Simulation summary

Formula  Space group  Case  Method  Remark  Scandium-45 quadrupole coupling constant (QCC) [MHz]
hafnium oxide (HfO₂)  Pca2₁  defect pair of a scandium-for-hafnium substitution and a silicon-for-hafnium substitution (Sc(Hf)–Si(Hf)), charge -2, spin 1/2, about C1 symmetry, nucleus: Sc with 7 O at 2.13 to 2.35 Å, part of the defect, 3.25 Å from the atom with the most spin  DD-PBE0 on HSE06 geometries  not checked against measurements; the electron may be partly the host's own  -9.74